DD-RSH-CAM predicts that a substitutional niobium impurity at the zinc site in MgZnO2 in Pmc21 (chemically ordered alloy) has a r_min(Nb–O), charge state q = +3 of 1.84 angstrom, a Nb displacement from the ideal lattice site, charge state +3 of 0.08 angstrom, a r_min(Nb–O), charge state q = +2 of 1.90 angstrom, a Nb displacement from the ideal lattice site, charge state +2 of 0.23 angstrom, a r_min(Nb–O), charge state q = +1 of 2.02 angstrom and a Nb displacement from the ideal lattice site, charge state +1 of 0.27 angstrom.